First-principles data

an O vacancy near the interface of orthorhombic HfO2(100) on amorphous Al2O3 (5.1 Å into the amorphous Al2O3 from interface 2, at a site bonded to 3 Al) was studied in HSE06 (remark: one site in one model; a metastable level; a lower structure may be missing; this method missed its lab check; includes rebonding), where its unrelaxed +1 → +2 transition level above the valence band of orthorhombic HfO2 equals 1.02 eV, its E_rel (q: +1 → +2, after the vertical transition) equals 2.40 eV and its ΔQ = (Σ mi ΔR_i²)^½ between charge states +2 and +1 equals 10.5 amu^½ Å.